First-principles data

r2SCAN+rVV10 gives polar orthorhombic (Pca21) ZrO2 with La on 3.12% of the cation sites, Sc on 3.12% of the cation sites and compensating vacancies on 1.56% of the O sites (stress-free, one quasi-random Zr30LaScO63 cell, single domain, axis 1 the long one and 3 along the polarization as counted from fluorite) an e33 (clamped-ion) of 0.61 C/m2, an internal-strain term of e33 of -2.26 C/m2 and a clamped-ion elastic stiffness C33 of 411 GPa. r2SCAN+rVV10 predicts that a freestanding (112̄0)-oriented film of wurtzite ZnO (P63mc, 10 cation layers thick) (1 O per face in a 29 Å² surface unit cell, each replaced with 2 Cl) (remark: not checked against measurements) has a surface formation energy (mean of both faces, relative to the crystal and free HCl and H2O at 0 K) of 0.20 J/m^2, an energy relative to the bulk wurtzite (P63mc) phase and free HCl and H2O at 0 K of 36.6 meV per cation, a total-energy change per oxygen atom of the bare film replaced by 2 Cl, with uptake of HCl and release of H₂O (exothermic if negative) of -2.085 eV, a size of the vacuum-level shift from one face to the other of 0.01 eV and a change in ionization potential relative to the bare film (from the bulk VBM, averaged over both surfaces) of 0.28 eV. GGA-PBEsol gives Sn at the coincidence interface of Mo(110) with N-terminated TiN(111) (one solute atom per 0.98 nm², matched at 14:13 surface cells, rotated by 0.8°, TiN strained by 0.2% and -2.7%) (remark: the same calculation in r2SCAN missed its lab check; an idealized interface, with no sites tried inside the TiN; the fracture surfaces are metastable) an effect of solute on work of separation, per solute atom, Rice-Wang (positive = cohesion-enhancing, negative = embrittling), TiN-side fracture surface carrying the solute of -2.67 eV. HSE gives an Al–H defect pair (Al_{Si}–Hᵢ) in beta-SiC (most favourable atomic arrangement for each defect charge) (remark: not checked against measurements) a lowest principal elastic dipole moment at charge 0 (positive sign: defect expands the lattice) of 3.8 eV, a second-largest principal component of the elastic dipole tensor for charge state 0 (positive if the defect expands the lattice) of 10.1 eV and a largest principal value of the elastic dipole tensor in charge state 0 (positive for lattice expansion) of 12.0 eV. r2SCAN+rVV10 predicts that an adatom of Pt on free-standing monolayer 1T-HfSe2 (remark: not checked against measurements) has a formation energy of the neutral defect relative to bulk fcc Pt of 1.38 eV. binary-encounter-Bethe (BEB) theory on Hartree-Fock orbitals with an ωB97M-V threshold gives gaseous NbF5(OMe2) (name: (dimethyl ether)pentafluoroniobium) (remark: not checked against measurements) a peak electron-impact TICS of 14.1 Å² and a peak position of the electron-impact ionization cross section of 110 eV. r2SCAN+rVV10 gives a shorted capacitor of wurtzite Al0.67Sc0.33N (0001) on Ti-ended TiN(111) and under W(110) (8 cation planes thick, ordered alloy with zigzag chains of the rarer cation, rock-salt TiN and bcc W strained to fit the film, abrupt single-domain model, polarized toward the top interface, planes counted from the interface that the polarization points away from) (remark: not checked against measurements; the bottom electrode is strained by up to 5.6%) a layer-projected DOS at the Fermi energy, cation layer 1 of 0.059 per eV per cation, a layer-projected DOS at the Fermi energy, cation layer 2 of 0.0068 per eV per cation, a layer-projected DOS at the Fermi energy, cation layer 3 of 0.00076 per eV per cation, a layer-projected DOS at the Fermi energy, cation layer 4 of 0.00011 per eV per cation, a layer-projected DOS at the Fermi energy, cation layer 5 of 0.00028 per eV per cation and a layer-projected DOS at the Fermi energy, cation layer 6 of 0.0013 per eV per cation. rev-vdW-DF2//r2SCAN+rVV10 gives the reaction O-H* + Ti(OiPr)4 → O-Ti(OiPr)3* + iPrOH (first ligand exchange) on α-Al₂O₃(0001) after chlorination, bearing 5.1 terminal Cl and 5.1 bridging OH per nm² (1.37 nm² supercell) (remark: not checked against measurements) an E(separated products) − E(separated reactants) of 0.07 eV, an E(separated products, best site found) − E(separated reactants) of -0.10 eV, a reaction energy to the adsorbed product state, referenced to the separated reactants, before desorption of -0.32 eV and an energy needed to release the adsorbed product into the gas phase of 0.38 eV.